According to r2SCAN meta-GGA, Li3ICl6 (P-1) has an ε∞ of 3.20.